Simulation summary

dibarium germanate (space group P2_1/c) by r2SCAN => density ρ 5.723 g/cc, ⟨d_NN⟩ 2.005 Å, cell parameter a 6.013 Å, b 7.611 Å, cell length c 11.83 Å, angle β between the conventional lattice vectors a and c 118.1 degrees; vs measured: Ba2GeO4 (orthorhombic, Pnma): density 5.71 g/cm³
TaNbCo3Ni3 (space group Amm2) by PBEsol => near-Fermi-level density of states (DOS, window half-width ≈ 0.2 eV) 0.726 states/eV per atom, spin polarisation near the Fermi level -22.23 %, VRH shear modulus G 114.2 GPa, E_Hill 298.1 GPa, maximum spin magnetic moment on a single atom 0.209 μ_B, polycrystalline Poisson's ratio ν (Hill average) 0.305